Simulation summary

Crystal & Case & Functional & Remark & Length of the Sc–Br bond in the adsorbed state [Å] \\
\hline
ScBr3 adsorbed on the CH3-precovered (8.6 nm⁻²), Al/Sc-terminated Al3Sc(111) surface & A = 1.16 nm² & rev-vdW-DF2 & the layer rearranges into a higher form than its reference, and a lower one may exist & 2.50 \\